| Compound | System | Method | Remark | Result |
|---|---|---|---|---|
| amorphous InGaZnO4 (cooled at 3 K/ps) | O atom (bonded to 2 In and 2 Zn; 3.47 Å from the defect) at interstitial H (charge +1; as a hydroxyl; nearest metals Zn at 2.5 Å, Zn at 2.6 Å, In at 2.7 Å, Zn at 2.9 Å and Zn at 3.0 Å) | DFT (r2SCAN) | such values missed their lab check; a learned potential made the glass | C_Q(¹⁷O) 2.66 MHz; η (EFG) 0.20 |
| amorphous In-Ga-Zn oxide (In:Ga:Zn = 10:1:1) | O atom (bonded to 2 In, 1 Ga and 1 Zn; to 2 In and 1 Ga without the defect; 3.60 Å from the defect) at interstitial H (charge +1; as a hydroxyl; nearest metals Zn at 2.4 Å, In at 2.6 Å, Ga at 2.6 Å, In at 2.7 Å and In at 2.8 Å) | HSE06 on r²SCAN geometries | such values missed their lab check; a learned potential made the glass; the sign means little, as η is near 1 | C_Q(¹⁷O) 3.75 MHz |
| amorphous mixed oxide of indium, gallium and zinc in the atomic proportions 2:1:1 | O atom (bonded to 1 In and 3 Zn at 1.99 to 2.22 Å), undefected host, quenched structure no. 6 | r²SCAN with semicore states | such values missed their lab check; a learned potential made the glass | C_Q(¹⁷O) -1.77 MHz |
| amorphous mixed oxide of indium, gallium and zinc in the atomic proportions 1:1:4 | O atom (bonded to 2 Ga and 2 Zn; 3.24 Å from the defect) at interstitial H (charge +1; as a hydroxyl; nearest metals Zn at 2.4 Å, Ga at 2.5 Å, Zn at 2.7 Å, Zn at 2.7 Å and Zn at 2.7 Å) | HSE06 on r²SCAN geometries | such values missed their lab check; a learned potential made the glass; includes a lasting rearrangement of the glass | C_Q(¹⁷O) 3.91 MHz |